Simulation summary

According to hybrid DFT (HSE06), B on Si's site with added H near the interface of HfO2/SiO2 on Si0.75Ge0.25(001) strained to Si (7.3 Å into the Si0.75Ge0.25 from interface 1, the upper (001) face of Si0.75Ge0.25 against SiO2) (remark: one site in one model; not checked against measurements) has a H passivation (binding) energy vs. interstitial H at 6.6 Å depth in Si$_{0.75}$Ge$_{0.25}$, E$_{F}$ − E$_{VBM}$ = 0 in Si$_{0.75}$Ge$_{0.25}$, positive if bound of 0.86 eV, an energy gained by moving H from an interstitial site 6.6 Å into Si$_{0.75}$Ge$_{0.25}$ to the bound site, E$_{F}$ at the gap centre of Si$_{0.75}$Ge$_{0.25}$ of 0.86 eV and a dissociation energy to interstitial H 6.6 Å inside the Si$_{0.75}$Ge$_{0.25}$, Fermi level at the bottom of the Si$_{0.75}$Ge$_{0.25}$ conduction band of 0.03 eV.